Simulation summary

A Sc-for-Ge substitution (Sc_Ge) in orthorhombic GeSe was studied in HSE06, where its distance from the Sc atom to its nearest neighbour, Se (charge +1) equals 2.67 Å, its displacement of the Sc atom from the lattice site (charge +1) equals 0.41 Å, its distance from the Sc atom to its nearest neighbour, Se (charge 0) equals 2.68 Å, its displacement of the Sc atom from the lattice site (charge 0) equals 0.44 Å, its distance from the Sc atom to its nearest neighbour, Se (charge -1) equals 2.61 Å and its displacement of the Sc atom from the lattice site (charge -1) equals 0.60 Å.